According to DFT-r2SCAN, an O atom (bonded to 1 In and 3 Zn; to 1 In and 2 Zn without the defect; 2.57 Å from the defect) at interstitial H (charge -1; as H on metal; nearest metals In at 1.8 Å, Ga at 2.7 Å, Zn at 2.9 Å, Ga at 2.9 Å and In at 2.9 Å) in amorphous phase of InGaZnO₄ (3 K/ps quench) (remark: not checked against measurements; a learned potential made the glass; usually not the lowest form at this charge; includes a lasting rearrangement of the glass; without the cell's charged background, about 0.2 eV higher per unit of positive charge; with the core hole its sign may differ) has an initial-state ΔBE(O 1s) vs. the O mean in the defect-free film of -0.24 eV and an initial-state oxygen 1s core-electron binding energy minus that of the same atom without the defect of 0.03 eV.